amorphous indium-gallium oxide (1:2 In:Ga), Ga atom (bonded to 4 O; to 5 O without the defect; 2.32 Å from the defect) at an O vacancy (charge +2; the missing O was bonded to 2 In and 2 Ga; nearest metals Ga at 2.3 Å, In at 2.4 Å, Ga at 2.4 Å, In at 2.4 Å and Ga at 3.3 Å) / HSE06 on r2SCAN geometries (remark: such values missed their lab check; a learned potential made the glass) / quadrupole interaction constant C_Q of the ⁷¹Ga nucleus: -12.2 MHz
amorphous oxide with a metal composition of In:Ga:Zn = 1:4:1, Ga atom (bonded to 4 O at 1.80 to 1.87 Å) (the lower in coupling of 2 such), defect-free, quenched sample 6 / r2SCAN (remark: such values missed their lab check; a learned potential made the glass; the sign means little, as η is near 1) / quadrupole interaction constant C_Q of the ⁷¹Ga nucleus: 15.9 MHz / asymmetry parameter η of the electric field gradient tensor: 0.93